Computed values

Crystal  Space group  Theory  E_f [eV atom⁻¹]
Fe2SiO5  I41/amd  r2SCAN+U  -2.18
orthorhombic perovskite CaCrO3  -  r2SCAN+U  -2.64